Computed values

The etch step (*Si)2(*SiF)Si• + SF4(g) → (*Si)2(*SiF)SiF + SF3(g) (the dangling bond taking F from SF4) on Si(100)-(2×1), with one F on each dimer atom (1.18 nm² cell) was studied in r2SCAN+rVV10, where its Si-F distance at the transition state (a bond that the reaction forms) equals 2.05 Å, its fluorine–sulfur separation in the transition state for the bond that breaks equals 1.96 angstrom and its lower bound on the imaginary frequency of the transition state equals 242 cm⁻¹.